Computed values

Within r2SCAN, ZnLuPSe (space group #156) is found to have a net moment of 0.0 μB per atom.